[ωB97M-V//r2SCAN+rVV10] BCl3 on the SrO-terminated, hydroxylated tetragonal SrTiO3(001) surface (3.3 nm⁻² OH bridging two Sr atoms, 3.3 nm⁻² lattice OH), coverage 0.83 per nm², reacted: split into BCl2 (on O and Sr) and Cl (on Sr), 1 B-Cl bond opened (remark: not checked against measurements; the real surface's reconstruction is left out; the surface is metastable, as it has a lower form; other products may be lower): reactive adsorption energy from the gas (negative if exothermic) = -3.51 eV
[HSE06-D3//r2SCAN+rVV10] aminated m-HfO2(001) (3.8 bridging NH2, 3.8 bridging OH per nm²) with adsorbed Cl2, coverage 0.95 per nm², reacted: split into Cl (on Hf) and Cl (on N), 1 Cl-Cl bond opened (remark: not checked against measurements; the surface is metastable, as it has a lower form; other products may be lower): reactive adsorption energy from the gas (negative if exothermic) = -1.54 eV
[rev-vdW-DF2//r2SCAN+rVV10] Ti(OiPr)4 adsorbed on Ge(100)-(2×1), with one OH and one H on each dimer, and every OH on the same side of the row, coverage 0.39 per nm², reacted: TiC12H29O5 (with OH from the surface, on Ge) (remark: not checked against measurements; other products may be lower): reactive adsorption energy from the gas (negative if exothermic) = -1.05 eV
[r2SCAN+rVV10] MoF6 adsorbed at the bare TiN(111) surface terminated by Ti atoms, coverage 1.08 per nm², reacted: split into MoF2 (on Ti) and 4 × F (on Ti), 4 Mo-F bonds opened (remark: this method missed its lab check; the slab's magnetism is unchecked; the slab's magnetism is probably much exaggerated; other products may be lower): reactive adsorption energy from the gas (negative if exothermic) = -12.02 eV